Simulation summary

Formula & Symmetry & Case & Method & Remark & Result \\
\hline
ferroelectric orthorhombic HfO$_2$ & - & substitutional titanium on the hafnium site, charge +2, spin 1, about C1 symmetry, nucleus: Hf with 7 O at 2.10 to 2.22 Å, 3.26 Å from the atom with the most spin & HSE06 & a lower, rearranged state exists; the electron may be partly the host's own & spin-up minus spin-down electron count in the atom's Voronoi cell -0.008 electrons; net p-electron spin within the atom's projector augmented-wave sphere -0.001 electrons; d contribution to the site's PAW-sphere spin magnetisation -0.008 electrons \\
HfZrO4 & Pc & C on O's site next to Sc on Hf's site, polar orthorhombic phase, Hf and Zr in alternate (001) planes, charge +2, spin 1/2, on the O site with 1 Hf and 2 Zr at a mean 2.11 Å, about C1 symmetry, nucleus: C with 2 O at 1.36 to 1.41 Å, 1 Zr at 2.22 Å, 1 Sc at 2.26 Å and 1 Hf at 2.66 Å, part of the defect and with the most spin & r²SCAN on HSE06 geometries & - & spin-up minus spin-down electron count in the atom's Voronoi cell 0.532 electrons \\
4H-SiC & - & substitutional vanadium on the silicon site, 4H polytype, charge 0, spin 1/2, on the quasi-cubic site of Si, about Cs symmetry, nucleus: Si with 4 C at 1.88 to 1.90 Å, 3.13 Å from the atom with the most spin & PBEsol on HSE06 geometries & a mean over unlike nuclei or directions; not a gapped ground state in this method & spin-up minus spin-down electron count in the atom's Voronoi cell 0.003 electrons \\
monoclinic ZrO$_2$ & - & substitutional tantalum on the zirconium site, charge 0, spin 1/2, about C1 symmetry, nucleus: Ta with 7 O at 2.01 to 2.23 Å, part of the defect and with the most spin & DD-PBE0 on HSE06 geometries & - & spin-up minus spin-down electron count in the atom's Voronoi cell 0.644 electrons \\